First-principles data

Calculations on the initial uptake of (1-ethyl-1,4-cyclohexadiene)(ethylbenzene)ruthenium after the inhibitor butanal (100 Pa; a full layer wherever it stays) on bare Ru(0001) against SiOCH (modelled by methylated amorphous SiO2 with 2.8 Si-CH3 and 1.4 OH per nm²) (precursor at 10 Pa) with transition-state theory on r2SCAN+rVV10 (no better than guessing on published processes) (remark: this method missed its lab check on sticking probabilities; first steps on ideal surfaces, not a film's selectivity; one patch of a glass that a learned potential made; the limits are for a further step that takes 1 s or no time; the slab may have a lower form; this approach missed its lab check on selectivity; uptake on Ru(0001) is rough; uptake on SiOCH may be too low) yield a lower limit of log10 of the uptake-rate ratio Ru(0001)/SiOCH at 150 °C of -7.6, a lower limit of log10 of the uptake-rate ratio Ru(0001)/SiOCH at 250 °C of -5.7, a lower limit of log10 of the uptake-rate ratio Ru(0001)/SiOCH at 350 °C of -4.4, an upper estimate of log10 of the uptake rate on Ru(0001) relative to SiOCH at 150 °C of -5.6, an upper estimate of log10 of the uptake rate on Ru(0001) relative to SiOCH at 250 °C of -1.6 and an upper estimate of log10 of the uptake rate on Ru(0001) relative to SiOCH at 350 °C of 0.3.